compound & space group & theory & V/N [Å^3/atom] \\
\hline
Au2Sn & I4/mmm & MACE-MPA-0 (machine-learned potential) & 21 \\